Simulation summary

compound; method; remark; reaction energy (each species adsorbed separately) [eV]
the reaction cyclo[C(C(C)(CH2))CHCHC(CO)CHCH]* → cyclo[C(C(C)(CH2))CHCHCCHCH]* + CO* on Ru(10-11); optB88-vdW//rev-vdW-DF2; not checked against measurements; 0.12